{"compound": "rhombohedral NbAgCo3Ni", "space_group": "R3m", "system": "biaxially strained by +1.5% in the (0001) plane, cell otherwise fixed", "method": "r²SCAN", "density of states within about 0.2 eV of the Fermi energy [states/eV per atom]": 0.858, "DOS spin polarization near E_F [%]": -35.87, "maximum site-projected spin moment [μB]": 1.709, "ΔE vs. the undeformed cell [meV atom⁻¹]": 8.422, "⟨σ_∥⟩ (tension positive) [GPa]": 6.650}
{"compound": "ZrAuCuZn", "space_group": "F-43m", "method": "LDA", "density of states within about 0.2 eV of the Fermi energy [states/eV per atom]": 0.327, "⟨v_F⟩ [10⁵ m/s]": 5.523}
{"compound": "Ti2GaGe3", "space_group": "Amm2", "system": "+2.4% biaxial strain in the (001) plane, other dimensions held", "method": "PBEsol", "density of states within about 0.2 eV of the Fermi energy [states/eV per atom]": 0.348, "ΔE vs. the undeformed cell [meV atom⁻¹]": 17.65, "⟨σ_∥⟩ (tension positive) [GPa]": 7.066}
{"compound": "tetragonal Nb5Ru", "space_group": "P4/mmm", "method": "PBEsol", "density of states within about 0.2 eV of the Fermi energy [states/eV per atom]": 0.780, "G_VRH [GPa]": 56.77, "VRH Young's modulus [GPa]": 156.1, "C11 [GPa]": 299.3, "C12 [GPa]": 186.5, "C13 [GPa]": 142.7}
{"compound": "monoclinic W4Si3Ge", "space_group": "C2/m", "system": "lattice fixed to that of Ti4Si3Ge", "method": "LDA", "remark": "doubtful: a control may not isolate what it is meant to, or may not be quite as described", "density of states within about 0.2 eV of the Fermi energy [states/eV per atom]": 0.736}
{"compound": "rhombohedral Mg3Zr2", "space_group": "R-3m", "system": "biaxially strained by +3% in the (0001) plane, cell otherwise fixed", "method": "OFR2", "density of states within about 0.2 eV of the Fermi energy [states/eV per atom]": 0.653, "ΔE vs. the undeformed cell [meV atom⁻¹]": 15.97, "⟨σ_∥⟩ (tension positive) [GPa]": 3.781}
{"compound": "orthorhombic Nb5Ni", "space_group": "Cmmm", "method": "HSE06", "density of states within about 0.2 eV of the Fermi energy [states/eV per atom]": 0.701}
{"compound": "V2Se", "space_group": "P4/nmm", "method": "LDA (VWN)", "density of states within about 0.2 eV of the Fermi energy [states/eV per atom]": 0.857}
{"compound": "tetragonal Ta3Cr", "space_group": "P4/mmm", "method": "optPBE-vdW", "density of states within about 0.2 eV of the Fermi energy [states/eV per atom]": 1.293, "⟨v_F⟩ [10⁵ m/s]": 4.179}
{"compound": "tetragonal BaZn2Ge2", "space_group": "I4/mmm", "method": "mBEEF", "density of states within about 0.2 eV of the Fermi energy [states/eV per atom]": 0.202}
{"compound": "tetragonal Hf3Si", "space_group": "I4/mmm", "method": "N12", "density of states within about 0.2 eV of the Fermi energy [states/eV per atom]": 0.728, "⟨v_F⟩ [10⁵ m/s]": 3.590}
{"compound": "tetragonal Y2AgGa", "space_group": "P4/mmm", "system": "lattice fixed to that of Y2CuGa", "method": "r²SCAN", "density of states within about 0.2 eV of the Fermi energy [states/eV per atom]": 0.572, "⟨v_F⟩ [10⁵ m/s]": 4.214, "direction-averaged Drude plasma frequency [eV]": 3.889, "ab-plane unscreened plasma frequency [eV]": 3.943, "c-axis Drude plasma frequency [eV]": 3.780, "orientationally averaged ρλ figure of merit [10⁻¹⁶ Ω m²]": 16.57}
{"compound": "AgNi4Sn", "space_group": "F-43m", "system": "on the lattice of AgCu4Sn", "method": "optB86b-vdW", "density of states within about 0.2 eV of the Fermi energy [states/eV per atom]": 1.214}
{"compound": "SrLa3Zn2", "space_group": "P4/mmm", "method": "revTPSS", "density of states within about 0.2 eV of the Fermi energy [states/eV per atom]": 1.258}
{"compound": "RuPdAs", "space_group": "P4/nmm", "method": "r2SCAN+SOC", "density of states within about 0.2 eV of the Fermi energy [states/eV per atom]": 1.127}
{"compound": "trigonal Hf2WSSe5", "space_group": "P3m1", "method": "r2SCAN+rVV10", "density of states within about 0.2 eV of the Fermi energy [states/eV per atom]": 0.211}